Within HSE06 ΔSCF on r²SCAN+rVV10 geometries, a surface O atom (bonded to Hf, and to Hf of the adsorbate; accepting an H bond from O; level with the adsorbate-free surface's top heavy atom) beside the adsorbed product of the step O-H* + Hf(NEt2)4 → O-Hf(NEt2)3* + HNEt2 on hydroxylated monoclinic HfO2(-111), with 2.3 terminal OH and 2.3 bridging OH per nm² (coverage 0.76 per nm²) (remark: its lab check passed, but had no case like this; the product may have lower forms) is found to have a core-level O 1s binding energy (from the vacuum level of the adsorbate-free surface, calibrated to one measured line) of 534.80 eV and a core-level O 1s binding-energy shift (relative to the substrate's own line) of -0.39 eV.

A surface O atom (bonded to H and Si, and to W of the adsorbate; donating an H bond to O; 0.3 Å below the adsorbate-free surface's top heavy atom) beside the adsorbed product of the step O-WF5* + Si2H6 → O-WHF4* + SiH2(SiH3)F (earlier: WF6 binds at O-H and loses F as HF) on α-cristobalite SiO2(101) with 4.9 Q³ silanols/nm² (surface coverage 0.61 nm⁻²) was studied in HSE06 ΔSCF on r²SCAN+rVV10 geometries (remark: its lab check passed, but had no case like this; the product may have lower forms), where its core-level O 1s binding energy (from the vacuum level of the adsorbate-free surface, calibrated to one measured line) equals 538.73 eV and its core-level O 1s binding-energy shift (relative to the substrate's own line) equals 0.78 eV.